| formula | functional | remark | activation energy relative to the separately adsorbed reactants [eV] |
|---|---|---|---|
| CH$_3$C(O)$_2$CHC(CH)O* + O* → CH$_3$C(O)$_2$CC(CH)O* + OH* on Ru(10-15) | rev-vdW-DF2 | this method missed its lab check | 1.79 |
| the reaction Ir(C2H4)2(Cp)* + O* → Ir(C2H4)2* + cyclo[CH(O)CHCHCHCH]* on Ir(111) | optB88-vdW//rev-vdW-DF2 | the same calculation in rev-vdW-DF2 missed its lab check; only an estimate, as no saddle converged | 0.37 |
| elementary step cyclo[CH(O)CHCH$_2$CHCHCH]* + O* -> cyclo[CCH(O)CHCHCHCH$_2$]* + OH* on the Rh(211) surface | optB88-vdW//rev-vdW-DF2 | the same calculation in rev-vdW-DF2 missed its lab check | 1.13 |
| MoO$_2$Cl$_2$(a) + SiH$_3$(a) → MoO$_2$Cl(a) + SiH$_3$Cl(a) on a Mo(321) surface | r2SCAN+rVV10//rev-vdW-DF2 | the same calculation in rev-vdW-DF2 missed its lab check; only an estimate, as no saddle converged; further bonds break past the saddle | 1.88 |
| surface step MoI$_4$* + SiI$_3$* → MoI$_3$* + SiI$_4$* on the silicon-terminated (112) face of tetragonal MoSi$_2$ | optB88-vdW//rev-vdW-DF2 | the same calculation in rev-vdW-DF2 missed its lab check; close to its periodic image, so may depend on the cell's size; only an estimate, as no saddle converged | 0.53 |
| Ta(CH$_3$)$_3$Cl$_2$* + AlH(CH$_3$)$_2$* → Ta(CH$_3$)$_3$Cl* + AlH(CH$_3$)$_2$Cl* step on the (110) surface of Al$_3$Ta with Al termination | r2SCAN+rVV10//rev-vdW-DF2 | the same calculation in rev-vdW-DF2 missed its lab check; an adsorbed state has a lower form, perhaps behind a barrier; DFT didn't follow the whole path | 0.85 |